Simulation summary

According to SevenNet-l3i5 (machine-learned potential), SrTi2HfO6 [P4/mmm] has a volume of 12 Å³/atom.
At the PET-OMat-S (machine-learned potential) level, Hf2ZrC2N [P3m1] shows a volume of 12 Å³/atom.